Formula & Symmetry & Case & Theory & Electronic density of states near the Fermi level (within about 0.2 eV) [states/eV per atom] & Spin polarisation near the Fermi level [%] & Maximum local spin moment [μB] \\
\hline
Sc2TiMnSi2 & P-4m2 & (001) facet, thickness t = 7.0 Å & LDA & 0.853 & 18.29 & 2.059 \\